First-principles data

r²SCAN+rVV10//rev-vdW-DF2 run on the sublimation Cu2(C15H28N3)2(s) → Cu2(C15H28N3)2(g) (C15H28N3 has SMILES CN(C)C(=NC1CCCCC1)[N-]C1CCCCC1), molecular crystal, space group P-1, 2 formula units per primitive cell (remark: the same calculation in rev-vdW-DF2 missed its lab check on differences between like compounds) finished: electronic sublimation energy (no vibrational corrections) = 199.3 kJ mol⁻¹, Δ_subH at 298 K (approximated by static Δ_subE − 2RT) = 194.3 kJ mol⁻¹
PBEsol ΔSCF on r²SCAN+rVV10 geometries run on bare Ru(0001), C atom (bonded to 2 H, N and C) of intact adsorbed BuNH2, coverage 0.99 per nm² (remark: its lab check passed, but had no case like this) finished: C 1s core-level binding energy relative to EF (calibrated against one experimental peak) = 285.81 eV
G0W0@r²SCAN + r²SCAN relaxation energies run on YAl3N4 (Cm), As atom occupying an Al lattice site (As_Al), ordered alloy, Wyckoff position 2a, coordinated by 4 N at an average distance of 1.96 Å (remark: a charge may not be stable; the host's gap may be too narrow; not converged with the cell's size; not checked against measurements) finished: triple acceptor level (2−/3−) above Ev = 3.69 eV
DD-PBE0 run on H_O defect, a single H in place of O, in a-InGaZnO4 (remark: a learned potential made the glass; not checked against measurements; leaves out sites that trap nothing; some of its traps are shallow in r2SCAN, and may ionise in a larger cell) finished: standard deviation of the (+1/-1) charge transition level over sites = 0.25 eV, site-to-site variation (standard deviation) of the +1/-1 level, after any energetically favorable hop at each charge = 0.26 eV